1. the reaction CHCCCH2CHC* → CCHCH2CC* + CH* on Ir(111): rev-vdW-DF2 C-C distance in the transition state (breaking bond) 2.01 Å, magnitude of the transition state's imaginary frequency (rigid slab) 605 cm-1, net Bader charge on the adsorbate in the transition state -0.92 e, zero-point correction to the forward barrier -0.08 eV
2. polar o-phase of ZrO2 (Pca2₁), epitaxially strained to the (111) plane of the polar phase at 0% biaxial strain, in its own lowest-energy orientation: r2SCAN meta-GGA (remark: not checked against measurements) energy relative to the polar Pca21 film 0.0 meV per formula unit